First-principles data

DFT-r2SCAN run on calcium thioaluminate [Pnma] finished: distance to the next valence band = 0.06 eV
r2SCAN+rVV10 run on BaSr(CN2)I2 [Cm] finished: distance to the next valence band = 0.20 eV
DFT-r2SCAN run on γ-trisilicon tetranitride [Fd-3m] finished: distance to the next valence band = 0.00 eV
DFT-r2SCAN run on FeSn3Se [Pm-3m] finished: distance to the next valence band = 0.00 eV
DFT-r2SCAN run on Na6PoO6 [R-3] finished: distance to the next valence band = 0.00 eV
r2SCAN+rVV10 run on CsRb5Cl6 [C2/m] finished: distance to the next valence band = 0.00 eV
DFT-r2SCAN run on CsPrSiO4 [P2_1/m] finished: distance to the next valence band = 0.00 eV
DFT-r2SCAN run on TlAgZnF6 [P-31c] finished: distance to the next valence band = 0.00 eV
DFT-r2SCAN run on γ-lead tetragermanate finished: distance to the next valence band = 0.12 eV
r2SCAN+rVV10 run on (C2H10N2)Br2 [C2/m] finished: distance to the next valence band = 0.00 eV
DFT-r2SCAN run on copper zinc tin sulfide [I-42m] finished: distance to the next valence band = 0.00 eV
DFT-r2SCAN run on CsPO2Cl2 [Pnma] finished: distance to the next valence band = 0.00 eV
r2SCAN+rVV10 run on gallium sesquisulfide [Cm] finished: distance to the next valence band = 0.07 eV
DFT-r2SCAN run on Rb2Ga2As2O7 [P-3m1] finished: distance to the next valence band = 0.00 eV
r2SCAN+rVV10 run on C16H16O7 [Fdd2] finished: distance to the next valence band = 0.00 eV
DFT-r2SCAN run on NaInF3 [C2/m] finished: distance to the next valence band = 2.64 eV
r2SCAN+rVV10 run on C12H15NO5S [P2_1] finished: distance to the next valence band = 0.11 eV
DFT-r2SCAN run on PbHg2CdF8 [I-4m2] finished: distance to the next valence band = 1.17 eV
DFT-r2SCAN run on hafnium diphosphate [Pa-3] finished: distance to the next valence band = 0.00 eV
r2SCAN+rVV10 run on In8Te12S3 [C2/c] finished: distance to the next valence band = 0.00 eV
DFT-r2SCAN run on silver(I) oxalate [P2_1/c] finished: distance to the next valence band = 0.00 eV
DFT-r2SCAN run on SrCu2Se2 [I4/mmm] finished: distance to the next valence band = 0.00 eV
r2SCAN+rVV10 run on K3Tb3ThSe8 [R-3m] finished: distance to the next valence band = 0.00 eV
r2SCAN+rVV10 run on C18H14ClNO4 [P-1] finished: distance to the next valence band = 0.01 eV
r2SCAN+rVV10 run on KLiY2Se4 [Cmcm] finished: distance to the next valence band = 0.00 eV
r2SCAN+rVV10 run on C14H16N6O4 [P2_1] finished: distance to the next valence band = 0.00 eV
DFT-r2SCAN run on SiBPN4 [R3] finished: distance to the next valence band = 0.65 eV
DFT-r2SCAN run on Pr2SiO4Te [Pbcm] finished: distance to the next valence band = 0.00 eV
DFT-r2SCAN run on Nb3O7Cl [Pnma] finished: distance to the next valence band = 0.00 eV
DFT-r2SCAN run on tribarium phosphate [P2_1/c] finished: distance to the next valence band = 0.00 eV
DFT-r2SCAN run on YPTe [Pnma] finished: distance to the next valence band = 0.00 eV
r2SCAN+rVV10 run on C18H15FO [Pc] finished: distance to the next valence band = 0.00 eV